| crystal | space group | system | theory | remark | surface formation energy [J/m²] |
|---|---|---|---|---|---|
| LiAgGa2Se4 | I-4 | (110) surface | r²SCAN+rVV10 | - | 0.52 |
| (001)-oriented Sn4S5 surface | I4/m | - | r²SCAN+rVV10 | - | 0.34 |
| (103)-oriented chalcopyrite CdGeP2 surface | - | - | r2SCAN | - | 0.78 |
| (100)-oriented BePdSe2 surface | P-4m2 | - | r2SCAN | - | 0.78 |
| Rh2PdIn3Ge4 | I4/mmm | (110) surface | r2SCAN | - | 1.00 |
| CuFe4AlS8 | P-4 | (113) surface | r2SCAN | - | 0.64 |
| (011)-oriented CsXeF5 surface | Pnma | - | r²SCAN+rVV10 | - | 0.28 |
| (0001)-oriented MnFeAl4N6 surface | R3m | - | r2SCAN | - | 1.43 |
| (001)-oriented ordered TcGa0.5Al0.5Ge surface | P4mm | - | r2SCAN | may be polar | 1.54 |
| (13-2)-oriented ScZr4Os5 surface | C2/m | - | r2SCAN | - | 2.82 |
| LaMgSb2 | Pbcm | (001) surface | r²SCAN+rVV10 | - | 0.76 |
| (22-1)-oriented CoCrB2O6 surface | C2/c | - | r²SCAN+U | - | 0.89 |